- CaAu₃Al₂ (space group P6/mmm, #191): r²SCAN highest Gamma-point phonon wavenumber of the calculated cell 348.1 1/cm
- ScCl₃ (space group R3̄, #148): r2SCAN+D3(BJ) highest Gamma-point phonon wavenumber of the calculated cell 358.6 1/cm
- NiSe₆I₂ (space group P1̄, #2): r2SCAN+rVV10 highest Gamma-point phonon wavenumber of the calculated cell 283.8 1/cm
- LaSc₅O₉ (space group Cm, #8): GGA-PBEsol highest Gamma-point phonon wavenumber of the calculated cell 663.7 1/cm
- Cd₄Hg₂S₃TeSe₂ (space group Cm, #8): r²SCAN highest Gamma-point phonon wavenumber of the calculated cell 277.7 1/cm, formation energy referenced to the Cm phases of Cd₄Hg₂S₃Te₃ and Cd₄Hg₂S₃Se₃ 8.948 meV/atom
- ZnSbP (space group P1, #1): MACE-MPA-0 (machine-learned potential) highest Gamma-point phonon wavenumber of the calculated cell 326.8 1/cm
- YAlO3 (space group Pnma): HSE highest Gamma-point phonon wavenumber of the calculated cell 739.0 1/cm
- Sr₆Ca₂N₄Se (space group R3m, #160): GGA-PBEsol highest Gamma-point phonon wavenumber of the calculated cell 434.5 1/cm, formation energy referenced to the F4̄3m phases of Ca₈N₄Se and Sr₈N₄Se -1.750 meV/atom
- HgCd₃STe₃ (space group Amm2, #38): MACE-MPA-0 (machine-learned potential) highest Gamma-point phonon wavenumber of the calculated cell 225.4 1/cm
- La₄Te₂Se₂H₃F (space group Cm, #8): HSE highest Gamma-point phonon wavenumber of the calculated cell 990.7 1/cm, formation energy referenced to the P6̄m2 phases of La₂TeSeH₂ and La₂TeSeF₂ 3.263 meV/atom
- K₄H₄Te₃S (space group P1, #1): PET-MAD-S 1.6+D3(BJ) (machine-learned potential) highest Gamma-point phonon wavenumber of the calculated cell 4295 1/cm
- Ta₄Pt (space group Fmmm, #69): MACE-MPA-0 (machine-learned potential) highest Gamma-point phonon wavenumber of the calculated cell 150.6 1/cm
- ZnCd₃S₂Se₂ (space group Cm, #8): Stillinger-Weber (force field) highest Gamma-point phonon wavenumber of the calculated cell 409.1 1/cm, formation energy referenced to the Cm phases of Cd₂SSe and Zn₂SSe 15.42 meV/atom
- Rh₂Bi₂SeS (space group P2₁, #4): HSE highest Gamma-point phonon wavenumber of the calculated cell 312.5 1/cm, formation energy referenced to the P213 phases of RhBiSe and RhBiS 8.991 meV/atom
- CaY₂Pt₃ (space group P4/mmm, #123): PET-MAD-S 1.6 (machine-learned potential) highest Gamma-point phonon wavenumber of the calculated cell 207.0 1/cm
- Na₂HgSiSe₄ (space group I4̄2m, #121): GGA-PBEsol highest Gamma-point phonon wavenumber of the calculated cell 428.4 1/cm
- Na₂In₂Se₃Te (space group C2, #5): SevenNet-l3i5 (machine-learned potential) highest Gamma-point phonon wavenumber of the calculated cell 193.9 1/cm
- MgHgTeSe (space group Cm): r²SCAN highest Gamma-point phonon wavenumber of the calculated cell 278.5 1/cm, formation energy referenced to the Cm phases of MgHgSe₂ and MgHgTe₂ -8.997 meV/atom
- NaLiCoSnO₄ (space group P2/m, #10): r²SCAN highest Gamma-point phonon wavenumber of the calculated cell 553.8 1/cm, largest local spin magnetic moment μ_spin 2.619 μB
- NiO (space group R3̄m, #166), -0.75% axial strain in the [112̄0] direction: rigid-ion Morse (force field) highest Gamma-point phonon wavenumber of the calculated cell 725.6 1/cm, strain energy 0.493 meV/atom, stress along the uniaxial loading direction (positive for tension) -2.269 GPa
- Zn₂Hg₄TeSe₅ (space group Cm, #8): r²SCAN highest Gamma-point phonon wavenumber of the calculated cell 210.3 1/cm
- InSe (space group C2/m): PET-OMat-S+D3(BJ) (machine-learned potential) highest Gamma-point phonon wavenumber of the calculated cell 225.7 1/cm
- ordered Al₀.₅Ga₀.₅O (space group Cc, #9): GGA-PBEsol highest Gamma-point phonon wavenumber of the calculated cell 741.6 1/cm, formation energy referenced to the Imm2 phases of GaO and AlO -48.31 meV/atom
- BaMnSO (space group P21/m), -1% biaxial strain in the (010) plane: r²SCAN highest Gamma-point phonon wavenumber of the calculated cell 633.3 1/cm, largest local spin magnetic moment μ_spin 3.864 μB, strain energy 1.996 meV/atom, half-trace of the in-plane stress tensor (compression negative) -1.618 GPa